Simulation summary

compound & space group & method & AFQMC cohesive energy [eV per atom] & fraction of the cohesive energy due to electron correlation [%] & observed \\
\hline
zinc zirconium nitride ZnZrN$_{2}$ & I4$_{1}$/amd & AFQMC on cohesion (with the RPA's size correction) & 5.33 & 44 & - \\
copper(I) sulfide & Cmc2$_{1}$ & AFQMC on cohesion (with the RPA's size correction) & 3.61 & 55 & Cu2S (phase not stated): cohesive energy 3.55 eV per atom (heats of formation) \\